[VASP (PBEsol)] ZnTe with dopant densities of 10^20.7 cm⁻³ for Li and 10^19.5 cm⁻³ for S after growth at 1000 °C with anion share 1 (remark: in holes, at the solubility limit): log₁₀(doping limit/cm⁻³) = 20.47
[HSE (33% exact exchange) defect energies in mass action] 10^18.9 cm⁻³ Na-doped SnSe from growth at 570 °C and anion share 1 (remark: in holes, at the solubility limit): log₁₀(doping limit/cm⁻³) = 19.83